First-principles data

With r2SCAN+rVV10, we obtain for Ti on As's site in alpha-As2Te3 [C2/m] (on the 4i site with 6 Te neighbours at a mean 2.87 Å) a distance from the Ti atom to its nearest neighbour, Te (charge +1) of 2.64 Å, a displacement of the Ti atom from the lattice site (charge +1) of 0.11 Å, a distance from the Ti atom to its nearest neighbour, Te (charge 0) of 2.75 Å and a displacement of the Ti atom from the lattice site (charge 0) of 0.12 Å.